First-principles data

trigonal Nb2Co4Si3 (No. 164), at the lattice parameters of Nb2Co4Al3 by BEEF-vdW → N(E) within ~0.2 eV of E_F 0.674 states/eV per atom, degree of spin polarisation around E_F -32.43 %, highest spin magnetic moment among all atomic sites 1.134 μ_B
orthorhombic Fe5Pt4Pd (No. 47), at 4 GPa by GGA-PBEsol → magnetization M 1.59 μB/atom